DFT results

When the reaction La-O + HCl → La-Cl + H-O of one molecule with one La-O bond in amorphous LaAlO3 (at one 2.7 Å bond picked as typical, with the attacked La bonded to 7 O, and the leaving O to 2 Al and 2 La at angles of 77°, 92° and 134° to the bond, in the product) is calculated with r2SCAN+rVV10 (remark: a learned potential made the glass; other bonds change too; the molecule falls apart with no barrier; the attacked bond doesn't fully break), the Bader effective charge of the La being attacked is 2.08 e, the QTAIM charge of the leaving O atom is -1.50 e, the atoms-in-molecules (AIM) net charge of the molecule's chlorine is -0.77 e and the partial charge (Bader) on the transferred H is 0.62 e.